At the r2SCAN level, BeNOSc (space group P3m1) shows a mean atomic volume of 10 Å^3/atom.
At the r2SCAN level, LaNa3O12Os2Si2 (space group Pn-3) shows a noncollinear stabilization energy relative to the most stable collinear configuration of 3.1 meV per magnetic atom, a noncollinear stabilization energy with the crystal structure held fixed of 0.0 meV per magnetic atom, an energy gain ΔE of the lowest spin order identified, collinear or noncollinear, vs. the candidate's own order of 3.1 meV per magnetic atom, an angle between the closest noncollinear magnetic moments of 122 °, a net moment per magnetic atom from an unconstrained noncollinear calculation of 0.00 μ_B and a magnetisation μ₀M with spins free to rotate of 0.00 T.
At the derived from DFT (r²SCAN) level, GaGe4NbRb12S18 (space group Cm) (start: r²SCAN) shows an E_g (r2SCAN starting point of G0W0) of 0.93 eV.
At the r2SCAN level, Al2Mn2O7 (space group P-1) shows a ΔH_f of -2.6 eV atom⁻¹.
At the r2SCAN level, V3O4 (space group I41/amd) shows a crystallographic density D_x of 4.80 g cm⁻³ and an energy relative to competing phases of 8 meV atom⁻¹.
As measured, CsF (Fm-3m) has a density of 4.64 g/cm³ (single crystal) and a cohesive energy of 171.5 kcal/mol, or 3.718 eV per atom. At the r2SCAN level, rocksalt CsF shows a crystallographic density D_x of 4.64 g cm⁻³, an energy relative to competing phases of -351 meV atom⁻¹ and an atomisation energy per atom of 3.64 eV atom⁻¹.
At the r2SCAN level, AlC2LiN4 (space group Pbcn) shows a bulk modulus K of 105 GPa.
According to r2SCAN, B2O6RhY (space group C2/c) has a net spin moment of 0.0 μB/atom.
At the r2SCAN level, CuO6S2Sr (space group P2_1/c) (remark: the magnetic order is undecided) shows a net spin moment of 0.1 μB/atom.
According to r²SCAN+rVV10, As2Rh5 (space group P6_3cm) has a theoretical energy gap of 0.0 eV.
According to r2SCAN, FeHSe2 (space group Pca21) (remark: the magnetic order is undecided) has a net spin moment of 0.0 μB/atom.
According to r²SCAN+rVV10, AuS5SbTa (space group C2/m) has a mean atomic volume of 23 Å^3/atom.
In experiments on O3Y2 (Ia-3), the bulk modulus is 145 GPa. According to r2SCAN, O3Y2 (space group I-42d) has a bulk modulus K of 130 GPa.
According to r2SCAN, BCoGa (space group P2/c) has a crystallographic density D_x of 6.98 g cm⁻³, an energy relative to competing phases of 76 meV atom⁻¹, an atomisation energy per atom of 4.72 eV atom⁻¹ and a DOS at E_F of 0.26 per eV per atom.
According to r2SCAN, KNbO6SrV (space group Fddd) has a net spin moment of 0.0 μB/atom.
At the r2SCAN level, AlCoO3 (space group R3c) shows a crystallographic density D_x of 5.24 g cm⁻³, an energy relative to competing phases of 12 meV atom⁻¹ and an atomisation energy per atom of 5.67 eV atom⁻¹.